1. unsupported 6-cation-layer (001) slab cleaved from ferroelectric o-ZrO2 (Pca21), polar axis c, with 1 × (O replaced by NH) on each face per 27 Å² cell, faces named by its polarization as cut: r2SCAN on r2SCAN+rVV10 geometries (remark: not checked against measurements; the film left that phase as it relaxed, and what it became depends on the search; rough, as the bare film leaves this phase) reaction energy relative to the bare film per O replaced by NH, with NH3 consumed and H2O released (negative if favorable) 0.900 eV
2. substrate-free HfO2 film 6 cation layers thick, cut parallel to the (001) plane of the tetragonal P42/nmc crystal, indexed on a 3.6 × 3.6 × 5.2 Å cell, with 1 H2O taken up on each face per 25 Å² cell: r2SCAN+rVV10 (remark: this method missed its lab check; the film left that phase as it relaxed, and what it became depends on the search) integral adsorption energy per H2O, starting from the uncovered film (negative for exothermic uptake) -2.372 eV
3. unsupported 2-cation-layer (001) slab cleaved from ferroelectric o-Hf0.5Zr0.5O2 (Pca21), polar axis c, Hf and Zr in alternate planes, 1×2 cell, with 1 × (O²⁻ added on the positive face and O²⁻ taken off on the negative face) per 53 Å² cell, faces named by its polarization as cut: one-shot HSE06 on r2SCAN+rVV10 orbitals and geometries (remark: not checked against measurements; the film left that phase as it relaxed, and what it became depends on the search; rough, as the bare film leaves this phase) surface charge-pair formation energy E_f with respect to the clean film (per pair, negative when favoured) -0.855 eV